First-principles data

compound	symmetry	case	method	remark	E_surf [J m-2]	measured
Pb4SiGe	P4/mmm	(101) surface, 12.4 Å film	DFT-PBE	-	0.36	-
Al2As3Ga3P2 (100) surface	Imm2	8.0 Å film	PBEsol+D3(BJ)	doubtful: it includes the strain energy of another functional's geometry	1.05	-
tetragonal WSi2	I4/mmm	(001) surface, 7.9 Å film	PET-OMat-S (machine-learned potential)	-	2.27	-
Ge2Ni6P (10-10) surface	P-62m	21.2 Å film	MACE-MPA-0 (machine-learned potential)	-	1.58	-
tetragonal BaO2 (001) surface	-	6.8 Å film	DFT-PBEsol	-	0.29	-
Ga2AlP2As	P3m1	(11-20) surface, 3.9 Å film	SevenNet-l3i5 (machine-learned potential)	-	0.59	-
CoMn (110) surface	Pm-3m	7.9 Å film	DFT-PBEsol	-	2.75	-
Ge2MoSi2W (010) surface	Cm	8.2 Å film	DFT-PBE	-	2.22	-
anatase-type O2Zr (110) surface	-	7.1 Å film	rigid-ion Morse (force field)	-	2.67	O2Zr (phase not stated): mean surface energy 0.6 J/m²
NiSiV (110) surface	F-43m	5.7 Å film	DFT-PBE	doubtful: it includes the strain energy of another functional's geometry	2.11	-
TiNbRu2	P4/mmm	(110) surface, 8.7 Å film	DFT-PBE	-	2.25	-
4H-SZn (10-10) surface	P63mc	16.7 Å film	Stillinger-Weber (force field)	-	1.03	-
PtNiCuZn	Pmm2	(110) surface, 4.3 Å film	DFT-PBE	-	1.31	-
C2Ge2Si3Ta (11-20) surface	P3m1	6.7 Å film	DFT-r2SCAN	doubtful: it includes the strain energy of another functional's geometry	0.79	-
CGeSn2 (11-20) surface	R3m	6.0 Å film	RPBE	doubtful: it includes the strain energy of another functional's geometry	0.18	-
Ba2LaNbO6 (010) surface	C2/m	9.1 Å film	WC	doubtful: it includes the strain energy of another functional's geometry	1.21	-
α-quartz O2Si (0001) surface	P3121	5.5 Å film	DFT-r2SCAN	doubtful: it includes the strain energy of another functional's geometry	2.49	O2Si (quartz, P3121): mean surface energy 0.78 J/m² (powder)
AlN	Fm-3m	(001) surface, 8.1 Å film	DFT-PBE	-	1.33	-
wurtzite CdTe	P63mc	(11-20) surface, 4.6 Å film	PET-OMat-S (machine-learned potential)	-	0.14	-
GeSi3W2 (001) surface	Imma	8.0 Å film	DFT-PBE	-	2.05	-
PdTi2Zn (110) surface	P4/mmm	9.0 Å film	DFT-PBE	doubtful: it includes the strain energy of another functional's geometry	1.52	-
HfN3TiZr (010) surface	Imm2	4.4 Å film	r2SCAN+SOC	doubtful: it includes the strain energy of another functional's geometry	1.58	-
As2CuGd (100) surface	P4/nmm	7.9 Å film	DFT-r2SCAN	doubtful: it includes the strain energy of another functional's geometry	1.11	-
OSTi2 (010) surface	Imm2	9.2 Å film	DFT-PBE	-	1.74	-